{"formula": "Y3Co2Ge4(001) slab", "sg": "C2/m", "case": "terminated by a half-occupied layer of Ge, with Y beneath", "xc": "r2SCAN", "work function [eV]": 3.60}
{"formula": "ZrB12", "sg": "Fm-3m", "case": "B and Zr on each other's sites, charge: 0", "xc": "r2SCAN", "remark": "ends as another defect, in which an exchanged atom lies far from the site that it was given", "energy to exchange two nearby atoms [eV]": 6.73}
{"formula": "Ba2Ge(010) slab", "sg": "Pnma", "case": "Ba2Ge-terminated, with Ba2Ge beneath, from the bulk band edges", "xc": "r2SCAN", "electron affinity [eV]": 2.05}
{"formula": "ZrO2(101) slab", "sg": "P42/nmc", "case": "O-terminated, with O and 2 Zr beneath", "xc": "r2SCAN", "filled surface states above valence top [eV]": 0.21, "tensile surface stress averaged over directions [N/m]": 3.8}